Task: estimate the DFT (PBEsol) result for the band of the bend of OH bonded to Si (mixed with the Si-O stretch of OH bonded to Si; motion of the slab's own bonds; the higher in wavenumber of 2 such; one mode per cell) at the reacting site before the step O-H* + Si2Cl6 → O-Si(SiCl3)Cl2* + HCl (SiCl3 = trichlorosilyl) on amorphous SiO2 with 4.1 OH per nm² (1.5 nm² cell) (remark: not checked against measurements; one small patch, and a learned potential made the glass; less sure, as it couples to atoms that were held; rough, from few k-points).
Answer: infrared intensity (per cell, summed over both in-plane directions) 280 km/mol

Task: estimate the DFT (PBEsol) result for the band of the bend of GeH bonded to Ge and two Si (4 modes per cell) at the reacting site after the step H* + H* → H2(g) (with one atom from each of two neighbouring top atoms that aren't dimerised (GeH-H and GeH-H); each site atom also has an outer H) on Si(001)-(2×1):H surface (2.4 nm² cell) (remark: not checked against measurements; the product may have lower forms).
Answer: infrared intensity (per cell, field normal to the surface) 0.1 km/mol

Q: What does HSE06-D3(BJ) give for the band of the bend of NH bonded to two Si (the lower in wavenumber of 2 such; one mode per cell) at the reacting site before the step N-H* + SiMe3Cl → N-SiMe2Cl* + CH4 on β-Si3N4(0001) with NH2 and NH coverages of 6.0 and 6.0 nm⁻² (1.5 nm² cell) (remark: not checked against measurements; less sure, as it couples to atoms that were held)?
A: The infrared intensity (per cell, field normal to the surface) is 0.1 km/mol.